Crystal; Space group; Case; Theory; Remark; Result
N1 Ni1 Sr2 Zn1; P4/mmm; -; MS-B86bl; -; volume 21.7 Å³/atom
MgGa2Se4; P-42m; -; PBEsol+D3; without LO-TO splitting; highest zone-center phonon frequency 323 cm-1
B1 Ga1 Ti3; Cmcm; -; DFT-HSE06; -; "transverse speed of sound in a polycrystal 4.402 km/s; elastic Debye temperature 591.9 K"
L12 CrPd3; -; -; BLYP; not the ground state; volume 15.9 Å³/atom
Ir1 Rh1 Si1 Zn1; F-43m; -; AM05; -; formation energy -0.59 eV/atom
Cu2Ga2STe3; C2; +5.4% shear strain between [100] and [010]; DFT-PBEsol; without LO-TO splitting; highest zone-center phonon frequency 314 cm-1
Co1 I1 Te1; Pmmn; pressure: 2 GPa; r²SCAN+rVV10; without LO-TO splitting; highest zone-center phonon frequency 265 cm-1
Hf1 N2 Zn1; I4_1/amd; -; PET-OMat-S (machine-learned potential); -; lowest optical phonon at the zone centre (negative if imaginary) -80.50 cm⁻¹